First-principles data

[PBE] HfSe2, point defect P(Se) in a sheet, doped with 12.5% phosphorus: near-Fermi-level density of states (DOS, window half-width ≈ 0.4 eV) = 0.261 states/eV per atom
[PBE] Ni2CuAl3 (Cmmm) (remark: doubtful: it includes the strain energy of another functional's geometry): formation energy from the elements = -0.50 eV atom⁻¹
[optB88-vdW] NbTa2C3 (#164), (10-10)-oriented surface, 8.2 Å slab: theoretical band-gap energy = 0.00 eV
[PW91] YSeH (#187), (11-20)-oriented surface, 3.8 Å slab: valence band maximum below the vacuum level = 5.77 eV